First-principles data

PBE0-D3(BJ)/SMD//B3LYP-D4 gives the scission of the Si-N bond of Si(OH)F2-NHSiH3 (a Si3N4 model cluster) by H2PO4⁻ in aqueous solution (microsolvated by 3 extra waters, 1 mol/L etchant, associative route) (remark: this method missed its lab check) a Gibbs free energy of the product complex relative to the separated reactants at 25 °C of -23.2 kJ mol⁻¹.
LAK ΔSCF on r²SCAN geometries gives an O atom (neighbours In at 2.15 Å (which has 6 O), In at 2.17 Å (5 O), In at 2.28 Å (6 O), In at 2.37 Å (5 O); 2.5 Å from the defect) at an O vacancy (charge +2; the missing O was bonded to 3 In; nearest metals In at 2.3 Å, In at 2.7 Å, In at 2.8 Å, Zn at 2.9 Å and Zn at 3.0 Å) in amorphous In-Zn oxide (In:Zn = 2:1) (remark: not checked against measurements; a learned potential made the glass; includes a lasting rearrangement of the glass; without the cell's charged background, about 0.2 eV higher per unit of positive charge) an oxygen 1s core-level binding energy minus its mean value in the film without defects of -0.05 eV.
rev-vdW-DF2 gives the surface reaction CH3CH(CH3)OH* → CH3CH(CH3)O* + H* over Mo(110) in the presence of 2.3 adsorbed acac groups per nm² (1.75 nm² cell, acac: acetylacetonate) (remark: this method missed its lab check on clean surfaces' barriers; the layer has a lower arrangement that the search missed) an activation energy from the adsorbed reactant of 0.20 eV.
rev-vdW-DF2 predicts that atomic Al adsorbed on Al/Rh-terminated RhAl(110) precovered with 4.0 Cl per nm² (1.01 nm² cell) (remark: the layer rearranges into a higher form than its reference, and a lower one may exist; an adsorbed state may be short-lived) has a shortest adsorbate-to-substrate Al–Rh bond distance of 2.38 Å and a shortest Al-Al bond length at the adsorbate/surface interface of 2.83 Å.
HISS gives the Si dangling bond backed by Si_2O, with added CH3, in the interface region of HfO2 on a Si(001) substrate (0.5 Å below the upper HfO2/Si(001) interface (interface 1), in the Si) (remark: one site in one model; the site was built around H, so may be tight; a lower structure may be missing; not checked against measurements) a passivation reaction energy (negative if exothermic) exchanging atoms with graphite and H2 molecules (Fermi level at mid-gap of Si) of -1.89 eV and a reaction energy ΔE of defect + CH4 → passivated defect + 1/2 H2 (Fermi level at Si midgap, negative when exothermic) of -0.44 eV.
optB88-vdW//rev-vdW-DF2 gives the elementary step Ru(CO)4* → Ru(CO)3* + CO* over the Al termination of RuAl(100) in the presence of preadsorbed hydrogen (13.0 atoms/nm²) (1.07 nm² surface supercell) (remark: the same calculation in rev-vdW-DF2 missed its lab check on clean surfaces' barriers; the saddle has no imaginary mode on a rigid slab; the layer rearranges into a higher form than its reference, and a lower one may exist) an E_a,app (from the gas-phase reactant) of -2.79 eV and an E_TS(covered) − E_TS(clean), both relative to the gas phase of 0.28 eV.
r²SCAN on HSE06 geometries predicts that Ca on Al's site next to interstitial Cu in α-Al2O3 [R-3c] (charge +1, spin 1/2, about C1 symmetry, nucleus: O with 1 Cu at 1.91 Å and 4 Al at 1.91 to 2.10 Å, 1.91 Å from the atom with the most spin) has a ¹⁷O quadrupole coupling constant of 2.53 MHz and a Voronoi atomic spin population ρ of 0.091 electrons.
DFT-PBEsol gives aluminum and molybdenum co-doped HfO2, monoclinic P21/c polymorph, 12.5% and 6.25% of cation sites respectively (zero pressure, one Hf26Al4Mo2O64 SQS) (remark: not checked against measurements) a total energy difference with respect to the polar Pca2_1 polymorph of -70.9 meV per formula unit.
RPBE on r²SCAN geometries predicts that an Sn atom inserted into amorphous Ru50Zr50 (relaxed from the largest voids, site-averaged) (remark: the same calculation in r2SCAN missed its lab check; a learned potential made the glass; other atoms move most in some hops; single hops understate the barrier to diffusion) has a minimum single-hop barrier of 1.26 eV.
RPBE + harmonic transition-state theory on rescaled rev-vdW-DF2 geometries and vibrations predicts that O diffusion into the Ni/Si-terminated NiSi(010) surface (cell axes with b < a < c, weakest-bound atom of 5.2 O/nm² adsorbed (3 per cell), the other adatoms kept on the surface, from the most stable surface site into the most stable site within the top 2.15 Å) (remark: not checked against measurements; a lower route may have been missed) has a log₁₀(k/s⁻¹) at 200 °C of -11.9, a log₁₀(k/s⁻¹) at 300 °C of -7.5 and a log₁₀(k/s⁻¹) at 400 °C of -4.5.
PBEsol on rescaled r²SCAN geometries predicts that a freestanding 0.8-nm-diameter nanowire oriented along the [110] direction of HfN [Fm-3m, no. 225] (wire stoichiometry Hf7N7, 14 atoms in the 1D unit cell) (remark: this method missed its lab check on elements' work functions) has a Φ of 3.62 eV.
r²SCAN+rVV10 gives the reaction Si-O + NH3 → Si-NH2 + H-O of one molecule with one Si-O bond in amorphous SiO_x network with stoichiometry x = 1.5 (represented by Si44O66) (at one 1.64 Å bond picked for a low transition state, with the attacked Si bonded to 3 O and 1 Si, and the leaving O to 2 Si at an angle of 141° to the bond, before the molecule comes) (remark: the glass is a bond-switching model) an attacked-Si Bader charge of 2.45 e and a net atomic charge of the leaving O from Bader analysis of -1.63 e.
harmonic transition-state theory on rev-vdW-DF2 predicts that the elementary step Al(N(CH3)2)(CH3)2* → Al(CH3)2* + N(CH3)2* on Al-terminated D0_23 ZrAl3(110) (remark: this method missed its lab check on barriers) has a base-10 logarithm of the forward reaction rate constant in s⁻¹ at 200 °C of 3.6, a base-10 logarithm of the forward reaction rate constant in s⁻¹ at 300 °C of 5.4, a base-10 logarithm of the forward reaction rate constant in s⁻¹ at 400 °C of 6.6, a common logarithm of the rate constant of the back reaction in s⁻¹ per site, at 300 °C and unit coverages of 3.5 and a log10 of the probability of reaction per surface impingement from the gas at 300 °C of 0.0.
DFT-HSE06 predicts that monoclinic (P21/c) Hf0.5Zr0.5O2 with Al on 6.25% of the cation sites and Cl on 3.12% of the anion sites (stress-free, one quasi-random Hf15Zr15Al2O62Cl2 cell) (remark: not checked against measurements) has a calculated band gap (counting any defect levels) of 5.4 eV.
ωB97M-V/SMD//B3LYP-D4 gives the aqueous cleavage of the Si-N bond of Si(OH)2F-NHSiH3 (a cluster model of silicon nitride) by H2PO4⁻ (3 further explicit waters, etchant at 1 mol/L, associative path) (remark: this method missed its lab check; ωB97M-V's Si-N barriers are far below those from measured etch rates) a gas-phase electronic component of the free-energy barrier at 25 °C of -110.1 kJ mol⁻¹, a ΔΔG‡_solv (continuum model, 25 °C) of 83.0 kJ mol⁻¹, a zero-point component ΔE_ZPE of the Gibbs activation energy at 25 °C of 6.7 kJ mol⁻¹, a thermal enthalpy term in the activation free energy at 25 °C of -4.5 kJ mol⁻¹ and an entropic barrier −TΔS‡ at 25 °C of 64.0 kJ mol⁻¹.
DFT-HSE06 gives a complex of a vacancy on the O sublattice and a vacancy on the Y sublattice in C-type Y2O3 (charge -2, spin 1/2, on the Y site with 6 O at a mean 2.28 Å, about C1 symmetry, nucleus: Y with 5 O at 2.20 to 2.35 Å, with the most spin) (remark: hardly checked against measurements for such a metal; the orbital term is left out, and may be large; the isotropic part lacks core polarization) a smallest-magnitude principal component of A(⁸⁹Y) of -92.4 MHz, an intermediate-magnitude principal value of the ⁸⁹Y hyperfine tensor of -93.2 MHz and a largest-magnitude principal value of the ⁸⁹Y hyperfine tensor of -109 MHz.